First-principles data

| crystal | symmetry | system | functional | remark | result |
|---|---|---|---|---|---|
| Rh3Sn4 | R-3m, #166 | - | SevenNet-l3i5 (machine-learned potential) | - | atomic volume 20.0 Å^3/atom |
| NiZrO3 | R-3, #148 | in the NiTiO3 lattice | GAM | - | largest atomic spin magnetic moment 1.512 μ_B |
| Pd4InGa5 | Cm | +4.5% shear strain between [010] and [100] | GGA-PBEsol | - | near-Fermi-level density of states (DOS, window half-width ≈ 0.2 eV) 0.286 states/eV per atom; strain energy per atom 4.181 meV per atom; shear stress τ 1.866 GPa |
| CSe2 | P4_2/mnm, #136 | pressure: 0.5 GPa | HSE06+D3 | doubtful | harmonic mean of the directional hole effective masses 0.698 m0 |
| Rh4NiSi2 | R-3m, #166 | - | r2SCAN meta-GGA | - | K_0 237 GPa |
| CaSnAs2O8 | C2/m, #12 | - | HSE06 hybrid DFT | - | computed direct gap E_g,dir 4.321 eV |
| Sc5In4Ge | P4/mmm, #123 | - | r2SCAN meta-GGA | - | computed bandgap energy 0.00 eV |
| NaLiZnTe2 | P3m1 | - | GGA-PBEsol | - | K_0 28 GPa |
| O2ClF | Cc | - | PBEsol+D3 | - | ΔE_f -0.34 eV atom⁻¹ |
| CoPd5 | P-6m2, #187 | biaxial ε_∥ = +0.8%, (0001) plane | GGA-PBEsol | - | atomic volume 14.2 Å^3/atom |
| Ca2Co3Zn | R-3m | - | SevenNet-0 (machine-learned potential) | - | atomic volume 16.5 Å^3/atom |
| AgAuS | C2/c, #15 | - | PET-OMat-S+D3(BJ) (machine-learned potential) | doubtful: the cells may differ in a second way, such as a distortion that only some of them made, so their differences needn't come from the stated change | E − E(P21/m ordering) 7.079 meV per atom |